DFT results

We ran PBE on Ge2O6Ti [C2] and found that its enthalpy of mixing ΔH_mix from the P3121 end members GeO2 and TiO2 is -3.547 meV per atom.